First-principles data

formula	space group	system	functional	remark	result
Ge7Si7C2	P1	In substituting for Si (site 2 of 7), 1 in 14	HSE	doubtful: it includes the strain energy of another functional's geometry	substitution energy 1.26 eV
Cr2AgS4	C2/m	(001) surface, 15.8 Å film	PBEsol+DMFT	-	largest long-lived d-shell local moment in the paramagnetic state 2.978 Bohr magnetons; maximum short-time (τ = 0) d-shell moment 3.232 Bohr magnetons
MgIn2Bi	P4/mmm, #123	Ge_In, 1/16 substitution	GGA-PBEsol	doubtful	substitution energy 0.31 eV
InGa2AsSb2	Imm2, #44	(100) surface, 8.6 Å thick film	r²SCAN	-	surface energy per unit area 0.54 J/m²